HSE12s run on intermetallic FeRu3Zn12 in Amm2 (remark: doubtful: it includes the strain energy of another functional's geometry) finished: energy of mixing ΔE_mix (reference states: RuZn3 and FeZn3, both in space group I4/mmm) = -51.59 meV atom⁻¹